Simulation summary

According to DFT-HSE06, rock-salt YN has a calculated largest eigenvalue gap in the neighborhood of the Fermi level of 1.113 eV and a calculated energy gap between occupied and unoccupied states of 1.113 eV. Measurements on it find a band gap of 1.5 eV.
According to DFT-r2SCAN, a neutral Ba vacancy (next to 4 Ba and 4 Ca) in Ba9SrCa2 (space group P4/mmm) (24-atom cell) has a density of states within about 0.4 eV of the Fermi energy of 1.484 states/eV per atom.
At the PET-MAD-S 1.6 (machine-learned potential) level, the (100) surface plane of monoclinic Cu2Ag7 (space group C2/m, no. 12) (8.6-Å-thick slab) shows a surface energy σ of 1.30 J/m^2.
According to HSEsol, the (110) surface plane of monoclinic Nb3Ti7 (space group C2/m, no. 12) (13.0-Å-thick slab) (remark: doubtful: it includes the strain energy of another functional's geometry) has a surface energy σ of 2.21 J/m^2.
According to r2SCAN+D3(BJ)-ATM, chalcopyrite ZnGeP2 (space group I-42d, no. 122) has a calculated largest eigenvalue gap in the neighborhood of the Fermi level of 1.414 eV and a calculated energy gap between occupied and unoccupied states of 1.414 eV. Measurements on it find a band gap of 2.2 eV.
According to DFT-PBEsol, monoclinic Zn2CaRb2Se3S (space group Cm, no. 8) has an incompressibility of 28 GPa.
At the HISS level, Sc3InN2 (space group P63/mmc) (remark: doubtful) shows a density of states within about 0.4 eV of the Fermi energy of 0.264 states/eV per atom.
At the DFT-HSE06 level, the neutral point defect Vac_Mo (site 1 of 3) in triclinic Mo3Ta3Hf2C8 (space group P1, no. 1) (relative to the pure elements, supercell of 32 atoms) (remark: doubtful: it includes the strain energy of another functional's geometry) shows a formation enthalpy of 3.31 eV.
At the r2SCAN+D3(BJ)-ATM level, the (10-10) surface of Mg3RhAg2 (space group P-3m1) (7.8 Å film) (remark: doubtful) shows a density of states within about 0.2 eV of the Fermi energy of 0.353 states/eV per atom.
At the vdW-DF level, trigonal Ni2TiSi6 (space group P-3m1, no. 164) shows a density of states within about 0.2 eV of the Fermi energy of 0.406 states/eV per atom.
According to mBEEF, the point defect Sb_Bi in rhombohedral Bi6TeO12 (space group R-3, no. 148) (sublattice concentration 1/12) (remark: doubtful: it includes the strain energy of another functional's geometry) has a substitution energy E_sub of -0.25 eV.
According to r2SCAN+rVV10, Se substituting for Te (site 4 of 4) in NbMo2ReTe8 (space group Pmm2) (1 in 32) has a substitution energy E_sub of -0.57 eV.
At the DFT-r2SCAN level, Li substituting for Ge in A15 V3Ge (space group Pm-3n) (1 in 8) shows a substitution energy E_sub of 3.77 eV.
At the DFT-PBEsol level, Ni2AgCu5 (space group Pmm2) shows a Debye temperature from elastic constants of 363.6 K.
According to DFT (LDA), the neutral point defect Rh_Pd in tetragonal PdRh6Ru (space group P4/mmm, no. 123) (32 atoms per supercell) has a density of states within about 0.4 eV of the Fermi energy of 1.261 states/eV per atom.
At the DFT-PBEsol level, the neutral point defect Sn_Si (3-fold site) in hexagonal GeSi2C2Sn (space group P63mc, no. 186) (relative to the pure elements, supercell of 36 atoms) shows a formation enthalpy of -0.06 eV.
According to rVV10, the neutral point defect Vac_Se (site 2 of 4) in orthorhombic Mo2WNbSe8 (space group Imm2, no. 44) (relative to the pure elements, supercell of 24 atoms) (remark: doubtful: the cell may not be fully relaxed) has a formation enthalpy of 3.00 eV.
According to DFT-HSE06, a neutral Ge vacancy (next to 4 Sn) in Sn3Ge5 (space group P-4m2) (32-atom cell) has a density of states within about 0.4 eV of the Fermi energy of 0.185 states/eV per atom.
At the DFT-HSE06 level, the point defect S_Cl (2-fold site) in monoclinic PuK2Cl6 (space group C2/m, no. 12) (sublattice concentration 1/24) shows a calculated energy gap between occupied and unoccupied states of 2.219 eV, a cell spin magnetic moment of 15 Bohr magnetons and a maximum site-projected spin moment of 4.251 Bohr magnetons.
At the DFT-PBEsol level, the (110) surface plane of tetragonal GaNi2V (space group P4/mmm, no. 123) (3.7-Å-thick slab) shows a WF of 4.50 eV.
According to DFT-r2SCAN, monoclinic Sn3Ge5Si4 (space group Cm, no. 8) has a unit-cell edge length a of 15.29 Å, a cell parameter along the b axis of 4.092 Å and a c-axis length of 9.804 Å.
According to DFT-PBEsol, the (100) surface plane of tetragonal InAu4 (space group I4/m, no. 87) (9.9-Å-thick slab) has a WF of 4.79 eV.
According to PET-OMat-S (machine-learned potential), the (110) surface plane of tetragonal AlAgCoTi (space group P4mm, no. 99) (16.1-Å-thick slab) has a surface energy σ of 1.40 J/m^2.
According to HISS+SOC, the (101) surface plane of D1a Ni4Mo (11.9-Å-thick slab) has a density of states within about 0.2 eV of the Fermi energy of 0.491 states/eV per atom.
At the WC level, the neutral point defect Vac_Cl in a sheet of TeAsCl (36 atoms per supercell) (remark: doubtful) shows an ionisation energy of 5.31 eV.
At the DFT-PBEsol level, orthorhombic Au3AgK4C8 (space group Fmmm, no. 69) shows a calculated bandgap of 1.94 eV.
According to MEAM (force field), tetragonal Co5V4 (space group I4/mmm, no. 139) has a single-crystal elastic constant C44 of 70.69 GPa, a Poisson's ratio νH in the Hill approximation of 0.354, a longitudinal sound velocity vl (polycrystalline) of 5.640 km s⁻¹, a S-wave velocity of the polycrystalline material of 2.684 km s⁻¹ and a Debye temperature from elastic constants of 396.0 K.
According to DFT-r2SCAN, the (111) surface plane of cubic Mg2Ca6O (space group Fm-3m, no. 225) (5.8-Å-thick slab) has a WF of 3.36 eV.
According to DFT-HSE06, the neutral point defect Ge_Sn in monoclinic Sn2Si4C5Ge (space group P2, no. 3) (24 atoms per supercell) has an avg. 1NN radial relaxation around the defect (+ outward, − inward) of -0.118 Å and a largest host-atom relaxation distance of 0.151 Å.
According to DFT-PBEsol, the point defect Ir_Ru in rhombohedral GaPdRu2Sc4 (space group R-3m, no. 166) (sublattice concentration 1/8) has a density of states within about 0.4 eV of the Fermi energy of 0.518 states/eV per atom.
According to r2SCAN+SOC, Y substituting for La in La2ScPd4Sb3 (space group C222) (1 in 6) (remark: doubtful: it includes the strain energy of another functional's geometry) has a substitution energy E_sub of 0.48 eV.
At the DFT-PBEsol level, the point defect Sn_As (5-fold site) in tetragonal PdIrLaAs2 (space group P4/nmm, no. 129) (sublattice concentration 1/16) shows a substitution energy E_sub of 0.45 eV.